In₂N₄ScY (C2/m); DFT-PBEsol; bulk modulus 181 GPa
BaN₄SrTi₂ (P4mm); DFT-PBEsol; enthalpy of formation -1.47 eV atom⁻¹